Calculated properties

HSE06 hybrid DFT predicts that TeOF2 (Pnma) has a calculated lowest direct bandgap of 5.16 eV.

HSE06 hybrid DFT predicts that Be₃Cs₂S₄ (Ibam) has a calculated lowest direct bandgap of 4.01 eV and a theoretical density of 3.58 g cm⁻³.

HSE06 hybrid DFT gives AlReSi (P4/nmm) a calculated lowest direct bandgap of 1.65 eV.

HSE06 hybrid DFT predicts that TaS₂Cl₂ (C2/m) has a calculated lowest direct bandgap of 2.29 eV.

HSEsol gives CdMg₃S₄ (I4̄2m) a calculated lowest direct bandgap of 3.75 eV, a theoretical density of 2.84 g cm⁻³ and a ΔE vs. competing phases of 47 meV atom⁻¹.

HSE06 hybrid DFT predicts that SnThI₆ (P3̄1c) has a calculated lowest direct bandgap of 2.64 eV.

HSE06 hybrid DFT predicts that Ga₂NaCsH₈ (R3̄) has a calculated lowest direct bandgap of 6.44 eV.

r2SCAN+D4 predicts that HP₂O₂F₃ (P1̄) has a calculated lowest direct bandgap of 5.78 eV.

HSE06 hybrid DFT gives BeLiRbF₄ (I4̄) a calculated lowest direct bandgap of 9.63 eV.

HSE06 hybrid DFT predicts that BiBaLi (Pnma) has a calculated lowest direct bandgap of 0.94 eV.

r2SCANh gives Nowotny–Juza MgLiAs a calculated lowest direct bandgap of 2.85 eV, a theoretical density of 3.02 g cm⁻³ and a ΔE vs. competing phases of -88 meV atom⁻¹.

HSE06 hybrid DFT predicts that TiPaN₃ (Pnma) has a calculated lowest direct bandgap of 1.06 eV.

r2SCAN meta-GGA predicts that CaSr₃N₂I₂ (Cm) has a calculated lowest direct bandgap of 2.37 eV.

r2SCAN+D4 gives lithium bromide (R3̄m) a calculated lowest direct bandgap of 5.35 eV. As measured, LiBr (rock salt, Fm-3m) has a band gap of 7.6 eV (mostly low-temperature values).

HSE06 hybrid DFT predicts that BaTl₃Br₅ (P2₁2₁2₁) has a calculated lowest direct bandgap of 4.18 eV.

HSE06 hybrid DFT predicts that AlSbI₆ (C2/m) has a calculated lowest direct bandgap of 2.68 eV.